Simulation summary

r²SCAN predicts that tetragonal europium orthovanadate (EuVO₄) (I4₁/amd) has a modulus of rigidity of 46 GPa and a Young modulus of 122 GPa.
r²SCAN gives tetragonal CsGaO₂ (I4̄2d) a magnetic moment of 0.0 Bohr magnetons per atom.
r²SCAN predicts that tetragonal V₂CrIr₄Zn (P4/mmm) has a bulk elastic modulus of 268 GPa.
RPBE gives orthorhombic MgBe₂H₆ (Ibam) (compare: mixture) a RPBE equilibrium volume of 10.74 Å³/atom and a RPBE formation energy of -0.043 eV/atom.
GGA-PBE gives BaGa2O4 (P6322) an atomic volume of 16 Å³/atom.
HSE gives Cs₂NaCeF₆ elpasolite an atomic volume of 20 Å³/atom.
GGA-PBE predicts that rhombohedral CaGeN₂ (R3̄m) has an enthalpy of formation of -0.3 eV/atom.
r²SCAN gives trigonal Tl₂FePd₃S₆ (P3̄m1) an atomic volume of 21 Å³/atom.
r²SCAN gives trigonal TaVMo₂C₄ (P3̄m1) a magnetic moment of 0.1 Bohr magnetons per atom.
Measurements on NbTe2 (C2/m) find a density of 7.6 g/cm³. r²SCAN+rVV10 gives hexagonal niobium ditelluride (NbTe₂) (P6₃/mmc) a mass density of 7.07 g cm⁻³, an energy relative to the most stable decomposition products of 16 meV atom⁻¹, an E_coh of 4.46 eV/atom and a Fermi-level density of states of 0.63 per eV per atom.
r²SCAN predicts that orthorhombic Cr₃VSe₂S₄ (Imm2) has a maximum atomic magnetic moment μ_max of 2.89 μ_B, a volume magnetization μ0M of 0.66 T and an energy gain of the FM state over the most stable alternative spin configuration of 14 meV per magnetic atom.
a learned potential, on a structure that the potential relaxed and DFT didn't gives monoclinic Na₃Ru₄P₅ (C2/m) a MLIP-relaxed volume (no DFT relaxation) of 16.60 Å³/atom, an E_f (MLIP energy and geometry, not DFT-relaxed) of -0.504 eV/atom and a ΔE_MLIP vs. competing phases (MLIP-relaxed, not DFT-relaxed) of 93 meV atom⁻¹.